[r2SCAN on HSE06 geometries] diamond cubic Si (space group Fd-3m), Pt on Si's site next to Se on Si's site, charge 0, spin 1, about C3v symmetry, nucleus: Se with 3 Si at 2.42 Å and 1 Pt at 2.50 Å, part of the defect, 2.5 Å from the atom with the most spin (remark: the ground state is unsure; sensitive to the k-mesh; rough, as it's sensitive to the k-mesh; the isotropic part lacks core polarization; in a test radical the isotropic part was over 25% off the all-electron value): isotropic part of the ⁷⁷Se hyperfine interaction = -22.7 MHz, ⁷⁷Se anisotropic HFCC A_dip (A∥ = A_iso + 2A_dip) = -2.84 MHz